1. Sr2ReO4 (I4/mmm): HSE06 hybrid DFT maximum local magnetic moment 1.27 μ_B, saturation magnetisation μ_0M_s 0.00 T, ferromagnetic stabilization energy relative to the lowest competing magnetic order -365 meV per magnetic atom
2. AlNbMoO7 (P-3m1): r²SCAN+rVV10 E_form -2.52 eV/atom
3. Fe2PdSn (P3m1): r2SCAN meta-GGA volume 15.7 Å³ per atom
4. Fe8O9(OH)6 (C2): r²SCAN+U+rVV10 volume 9.1 Å³ per atom
5. MgTi2Au (Pmmm): r2SCAN meta-GGA crystallographic density D_x 7.64 g/cc, decomposition energy ΔE_d (compound minus competing phases) 77 meV atom⁻¹, crystal binding energy relative to isolated atoms 3.95 eV/atom, DOS(E_F) 0.69 per eV per atom
6. NaHg4SbTe3 (I-4c2): r²SCAN+rVV10 E_form -0.25 eV/atom
7. Y2CoVN4 (Pmmm): r2SCAN meta-GGA magnetic moment per atom 0.00 Bohr magnetons per atom
8. CaSc2O4 (Pmmn): r2SCAN meta-GGA crystallographic density D_x 3.42 g/cc, decomposition energy ΔE_d (compound minus competing phases) 70 meV atom⁻¹, crystal binding energy relative to isolated atoms 6.69 eV/atom; vs experiment: CaSc2O4 (Pnma): density 3.89 g/cm³
9. NbSeF2 (Imma): r²SCAN+rVV10 E_form -2.36 eV/atom
10. LiCuTe (P63mc): HSE06 hybrid DFT theoretical minimum direct band gap 1.95 eV, theoretical E_g^SOC 1.71 eV
11. Sc2GaN3 (Cmc21): r2SCAN meta-GGA volume 12.7 Å³ per atom
12. NaSbO3 (I4_1), (100)-oriented surface: r2SCAN meta-GGA surface energy σ 0.54 J/m²